First-principles data

half-Heusler TiNiGe
functional: DFT-PBEsol
E_form: -0.74 eV per atom

RbW3 (space group Fm-3m, #225)
functional: PW91
E_form: 1.98 eV per atom

RuWMo2 (space group Fm-3m, #225)
functional: DFT (r2SCAN)
E_form: 0.21 eV per atom

SnHfO4 (space group Cmmm, #65)
functional: DFT (LDA)
remark: doubtful: it includes the strain energy of another functional's geometry
E_form: -2.92 eV per atom

PtAgCu2 (space group I-4m2, #119)
functional: DFT-PBE
E_form: -0.01 eV per atom

NbCu (space group P63/mmc, #194)
functional: DFT (LDA)
remark: doubtful: it includes the strain energy of another functional's geometry
E_form: 0.58 eV per atom

ScCdGe (space group P63mc, #186)
functional: optB86b-vdW
remark: doubtful: it includes the strain energy of another functional's geometry
E_form: -0.36 eV per atom

Cd2HgSSe2 (space group I-4m2)
functional: DFT-PBEsol
E_form: -0.45 eV per atom

Sr2ZnAs2 (space group I4/mmm, #139)
functional: PET-MAD-S 1.6 (machine-learned potential)
E_form: -1.06 eV per atom

TiWMoNi (space group F-43m, #216)
functional: MACE-MPA-0 (machine-learned potential)
E_form: -0.07 eV per atom

NbC (space group Cmcm, #63)
functional: DFT (r2SCAN)
E_form: -0.33 eV per atom
observed: NbC (Fm-3m): formation enthalpy -33.2 kcal/mol (298 K)

ordered Mg0.25Zn0.75Se (space group P-43m, #215)
functional: DFT-PBEsol
E_form: -0.79 eV per atom

TiAlN2 (space group P-4m2)
functional: DFT-PBE
E_form: -1.20 eV per atom

IrRhAl2 (space group P4/mmm, #123), 1 + 1 superlattice
functional: DFT (r2SCAN)
E_form: -1.11 eV per atom

ordered Mg3Sb1.5As0.5 (space group Cm, #8)
functional: PET-OMAD-S (machine-learned potential)
E_form: -0.43 eV per atom

Li4ZnCd3As4 (space group P-43m, #215)
functional: DFT-PBEsol
E_form: -0.47 eV per atom

ScInAlN3 (space group P3m1)
functional: PW91
E_form: -0.85 eV per atom

Sr2NH (space group R-3m, #166)
functional: vdW-DF2
E_form: -1.04 eV per atom

NaCl-type BaTe
functional: PET-OMAD-S (machine-learned potential)
E_form: -1.75 eV per atom
observed: formation enthalpy -1.397 eV/atom

Cs2GeCl6 (space group Fm-3m, #225)
functional: PET-MAD-S 1.6+D3(BJ) (machine-learned potential)
E_form: -1.74 eV per atom
observed: formation enthalpy -1451 kJ/mol (single crystal, 298 K)

C15 LaPt2 (space group Fd-3m, #227)
functional: DFT-PBE
E_form: -1.06 eV per atom

calcite-type ZnCO3
functional: DFT (r2SCAN)
E_form: -1.60 eV per atom
observed: formation enthalpy -810.7 kJ/mol (298 K)

NiCuAl2 (space group P4/mmm, #123)
functional: DFT (r2SCAN)
E_form: -0.47 eV per atom

Ba2ZnN2 (space group I4/mmm)
functional: PBE+D4
E_form: -0.57 eV per atom

CsO3Cl (space group R3m)
functional: MS2
E_form: -0.68 eV per atom
observed: formation enthalpy -395.8 kJ/mol, or -0.8204 eV/atom (single crystal, 298 K)

YAuSn (space group P63mc, #186)
functional: DFT-PBEsol
E_form: -0.90 eV per atom

TaMoC2 (space group P-3m1, #164)
functional: SevenNet-0 (machine-learned potential)
E_form: -0.17 eV per atom

rock-salt HfN
functional: PET-OMat-S (machine-learned potential)
E_form: -1.81 eV per atom
observed: formation enthalpy -368.84 kJ/mol, or -1.9114 eV/atom (298 K)

CdAlInSe4 (space group I-4, #82)
functional: DFT-PBEsol
E_form: -0.65 eV per atom

Ru3Rh (space group P-6m2, #187)
functional: DFT-PBEsol
E_form: 0.00 eV per atom

HfTaC (space group P3m1, #156)
functional: PET-MAD-S 1.6 (machine-learned potential)
E_form: -0.76 eV per atom

antifluorite Rh2P
functional: DFT-PBEsol
E_form: -0.82 eV per atom